Simulation summary

compound; system; method; remark; infrared intensity per cell for polarization perpendicular to the surface [km/mol]
(2×1) Si(001) with H termination everywhere else; band of the scissor of SiH2 bonded to C and Cl (one mode per cell) at the reacting site after the step SiH2Cl2(g) → SiH2Cl* + Cl* (at the two atoms of one dimer (bare Si and bare C)), A_cell = 2.4 nm²; r2SCAN+rVV10; "not checked against measurements; this method's intensities are noisy on Si and Ge, and weak ones by twofold or more; the product may have lower forms"; 4.7
(101) facet of SiO2 (α-cristobalite) terminated by NH2 at an areal density of 4.9 nm⁻²; "band of the rock of NH2 bonded to Si (mixed with the Si-N stretch of NH2 bonded to Si; motion of the slab's own bonds; 8 modes per cell) at the reacting site before the step N-H* + HfCl4 → N-HfCl3* + HCl, A_cell = 1.6 nm²"; rev-vdW-DF2; "not checked against measurements; one of several forms of this termination"; 82